a-InGaZnO (In:Ga:Zn = 5:1:3), Zn atom (neighbours O at 1.90, 1.95, 1.95 and 2.06 Å; nearest metal In at 2.99 Å), quenched structure 3, no defects by HSE06 ΔSCF on r²SCAN geometries (remark: not checked against measurements; a learned potential made the glass) -> Zn 2p BE shift vs. mean Zn BE of the defect-free film -0.14 eV
gaseous Rh(PH3)⁻, triplet, anion of: (phosphine)rhodium by ωB97X-D3(BJ) (remark: a ground state's spin is unsure; more diffuse functions might bind the anion more) -> distance between the rhodium and phosphorus atoms 2.134 angstrom
hcp Ru(0001)/ZrN(001)/hcp Ru(0001) sandwich with 4 atomic layers of rock-salt ZrN, bottom layer first, near-coincidence cell with 5, 3 and 5 surface unit cells, strain no more than 1.4%, twist angles between neighbouring crystals' close-packed directions θ1 = 14°, θ2 = 14° by r2SCAN (remark: an idealized interface) -> interplanar separation across the ZrN/upper Ru interface 2.47 angstrom, d_min(N-Ru) between the ZrN and the top Ru 2.32 angstrom, d_min(Zr-Ru) between the ZrN and the top Ru 2.56 angstrom
amorphous InGaZnO4 of low density (5.53 g/cm³), O atom (bonded to 3 In and 1 Ga; 3.10 Å from the defect) at an O vacancy holding one H (charge -1; as H on metal; the missing O was bonded to 4 In; nearest metals In at 1.9 Å, In at 2.0 Å, In at 2.5 Å, In at 2.7 Å and Ga at 3.6 Å) by HSE06 on r²SCAN geometries (remark: such values missed their lab check; a learned potential made the glass; metals trap two of the electrons, and in HSE06 such forms are almost never as stable as charge +1; includes a lasting rearrangement of the glass; the sign means little, as η is near 1) -> ¹⁷O quadrupole coupling constant (C_Q) -2.19 MHz
otherwise H-terminated 4H-SiC(000-1), reaction BH2* → BH* + H* (decomposition of an adsorbed fragment; the group's H moves to a surface C atom that is two bonds from its site) at two neighbouring top atoms (C-BH2 and bare C), surface cell area 0.98 nm² by r²SCAN+rVV10 (remark: not checked against measurements) -> E_rxn -0.03 eV
P substituting for Si at the (103)[010] symmetric tilt grain boundary in C11b WSi2, one solute atom per 1.00 nm² by RPBE (remark: not checked against measurements) -> Rice-Wang ΔW_sep per solute, no solute migration to a better surface site after cleavage (< 0 embrittling) -0.68 eV
HfO2 on InGa3Zn2O8 (both amorphous), O atom (bonded to 1 Zn at 2.06 Å and 3 Hf at 2.15 to 2.20 Å; 4.7 Å from the defect's centre; 2.6 Å into the amorphous HfO2 from the interface) at an O vacancy (charge +2; 5.8 Å into the amorphous HfO2 from the interface) in a stack by HSE06 (remark: one small model of the interface) -> q_IAO(O) in the ground state -0.88 e
amorphous In-Zn mixed oxide with a molar In-to-Zn ratio of 1:2, hydroxyl's H at interstitial H (charge +1) by r2SCAN (remark: such values missed their lab check, which had only other elements; a learned potential made the glass; some sites aren't minima in HSE06; some sites include a lasting rearrangement of the glass) -> magnitude of the ²H NQCC C_Q, 8-site average 0.218 MHz, ²H nuclear quadrupole coupling constant C_Q (absolute value, minimum over 8 sites) 0.134 MHz, upper end of the range of ²H C_Q magnitudes at 8 sites 0.301 MHz, 1σ dispersion in the magnitude of C_Q (e²qQ/h) for ²H over 8 sites 0.061 MHz
reaction CFCl2⁺(g) → CFCl(g) + Cl⁺(g) by ωB97M-V//ωB97X-D3(BJ) (remark: not checked against measurements) -> E_diss at 0 K 7.37 eV
zinc-blende aluminium phosphide (F-43m), P-site O (OP), charge state -1, off-center O, free-carrier scattering neglected, defect concentration 1×10²⁰ cm⁻³ by r²SCAN + T-matrix and Boltzmann transport (remark: this method missed its lab check on dopants that give free carriers; the defect's scattering is probably a little low) -> phonon thermal conductivity at 300 K with mean free paths limited to 20 nm by boundary scattering 9.99 W/mK, phonon thermal conductivity at 300 K with mean free paths limited to 100 nm by boundary scattering 19.0 W/mK, phonon thermal conductivity at 300 K with mean free paths limited to 1000 nm by boundary scattering 32.6 W/mK
clean TiN(100) surface, reaction AcOH → OAc* + H* (by O-H scission, with the H going to the surface's N; AcOH = acetic acid), 1.16 nm² surface unit cell by RPBE//r²SCAN+rVV10 (remark: not checked against measurements) -> energy of the adsorbed products relative to the separated reactants -0.71 eV
gas-phase reaction Zr(MeCp)2Me(OMe) + H2O → Zr(MeCp)Me(OH)(OMe) + MeCpH by transition-state theory on CCSD(T)//PBE0-D3(BJ) (remark: not checked against measurements; the barrier from the reactants' complex may be much higher) -> common logarithm of the pseudo-unimolecular rate constant in s⁻¹ at 200 °C with the co-reactant at 100 Pa -8.4, common logarithm of the pseudo-unimolecular rate constant in s⁻¹ at 300 °C with the co-reactant at 100 Pa -6.5, common logarithm of the pseudo-unimolecular rate constant in s⁻¹ at 400 °C with the co-reactant at 100 Pa -5.2
the gas-phase ligand exchange SiH2Cl2 + AlI3 → SiH2ClI + AlClI2 by transition-state theory with Eckart tunneling on r²SCAN-D4//ωB97X-D3(BJ) (remark: not checked against measurements) -> decadic logarithm of the reaction rate constant in cm³ per molecule per second at 100 °C in the high-pressure limit -21.2, decadic logarithm of the reaction rate constant in cm³ per molecule per second at 200 °C in the high-pressure limit -19.9, decadic logarithm of the reaction rate constant in cm³ per molecule per second at 300 °C in the high-pressure limit -19.0, decadic logarithm of the reaction rate constant in cm³ per molecule per second at 400 °C in the high-pressure limit -18.4
single ruthenium atom on the (100) face of tungsten by RPBE (remark: the same calculation in r2SCAN+rVV10 missed its lab check on barriers) -> lowest-barrier direction's hop activation energy 1.291 eV, ΔE_hop, second easiest direction 1.411 eV, exchange-mechanism migration barrier of the adatom at the surface 1.726 eV
gaseous tris(dimethylamido)gallium (Ga(NMe2)3), Ga atom (bonded to 3 N), molecule in isolation by r²SCAN on r²SCAN+rVV10 geometries -> ground-state Bader charge of Ga 1.59 e, Bader charge on Ga in the core-hole state, including the charge of the hole 1.86 e
surface reaction SiI_ads → I_ads + Si_ads on the Si termination of PtSi(011) (unit cell with b < a < c) by harmonic transition-state theory on rev-vdW-DF2 (remark: this method missed its lab check on barriers) -> log10 of the forward rate constant in s⁻¹ at 200 °C 11.8, log10 of the forward rate constant in s⁻¹ at 300 °C 11.9, log10 of the forward rate constant in s⁻¹ at 400 °C 12.0, log₁₀(k_−1/s⁻¹), reverse step, per site with θ = 1 for each reacting adsorbate, T = 300 °C 9.5
CHCC on Al/Ni-terminated NiAl(110) by rev-vdW-DF2 (remark: this method missed its lab check) -> formation energy ΔEf with respect to gaseous CH4 and H2 5.10 eV
amorphous Ga-Zn mixed oxide with a molar Ga-to-Zn ratio of 1:2, Zn atom (with a share of the trapped electrons; neighbours O at 1.98, 2.00 and 2.07 Å; nearest metal Ga at 2.35 Å; 5.37 Å from the defect) at an O vacancy holding one H (charge -1; as H on metal; the missing O was bonded to 2 Ga and 1 Zn; nearest metals Zn at 1.6 Å, Ga at 1.8 Å, Zn at 3.0 Å, Ga at 3.2 Å and Zn at 3.3 Å) by r²SCAN ΔSCF (remark: not checked against measurements; a learned potential made the glass; metals trap two of the electrons, and in HSE06 such forms are almost never as stable as charge +1; without the cell's charged background, about 0.2 eV higher per unit of positive charge) -> Zn 2p BE shift vs. mean Zn BE of the defect-free film -0.14 eV
R3m InGaZnO4 with 25% of the Zn atoms replaced by La (3.1×10²¹ cm⁻³), ordered uncharged dopants in a crystal with separate gallium and zinc layers, r2SCAN-optimized lattice of the undoped material, spin-orbit effects ignored by LAK on r²SCAN geometries (remark: the same calculation in HSE06 missed its lab check) -> absorption-edge blueshift of the pristine host in the rigid-band approximation (RBA) at equivalent electron doping 1.960 eV, optical mass for the same number of electrons added to the frozen bands of the undoped host 0.646 m₀, unscreened plasma energy of the undoped host in the rigid-band approximation at the same electron concentration 2.56 eV
hydroxylated ZrO2(-111) in the monoclinic phase, with 4.5 bridging OH/nm², tricarbonyl(trimethylenemethane)ruthenium adsorbed on a full inhibitor layer of butanethiol (bound by BuSH + OH* → C4H9S* + H2O; 3.0 per nm²), less one molecule per cell,, cell footprint 1.33 nm², gas pressure set to 10 Pa by transition-state theory on rev-vdW-DF2//r²SCAN+rVV10 (remark: not checked against measurements; with estimated vibrations) -> log10 of the equilibrium fractional coverage of the molecular (non-dissociated) precursor state at 250 °C, ignoring its reactions -6.3
TaN(100) (cubic, clean, distorted), O atom (in C3H5O2; bonded to C, and to Ta of the surface; one of 2 alike) of reacted EtCOOH (split into C3H5O2 (on Ta) and H (on Ta)), adsorbed at an areal density of 0.65/nm² by r²SCAN ΔSCF on r²SCAN+rVV10 geometries (remark: its lab check passed, but had no case like this; the thin slab distorts; the surface is metastable, as it has a lower form; the slab is probably too thin, so it may be 0.4 eV off; other products may be lower) -> O 1s BE (vs. EF, one-point calibration to experiment) 532.52 eV
gas-phase reaction WF6 → WF5 + F by ωB97M-V//PBE0-D3(BJ) -> ΔH_rxn at 298 K 477.9 kJ mol⁻¹
initially bare anatase TiO2(101), after replacing 0.9 O per nm² by S, reaction O(surface) + 1/2 S2(g) → S(surface) + 1/2 O2(g), surface unit cell of 1.16 nm² by HSE06//r²SCAN+rVV10 (remark: not checked against measurements) -> coverage-averaged reaction energy, 0 → this coverage 1.90 eV
a-SiO2 surface, OH coverage 4.1 nm⁻², etch step (*O)2SiF2 + HF(g) + HF(g) → (*O)SiF3 + *OH + HF(g) (HF breaking the Si-O back bond, with a second HF as the proton's relay; once the site has reacted with 1 HF), initial bond lengths at one Si site: Si–F 1.57 and 1.57 Å, Si–O 1.61 and 1.61 Å, cell area 1.45 nm² by ωB97M-V//r²SCAN+rVV10 (remark: r2SCAN+rVV10 missed its lab check on barriers; one patch of a glass that a learned potential made; one site of one small amorphous model; the surface is metastable, as it has a lower form) -> activation energy Ea, referenced to the adsorbed state 1.38 eV, saddle-point energy relative to the separated reactants 0.27 eV, reverse barrier from the adsorbed products 1.11 eV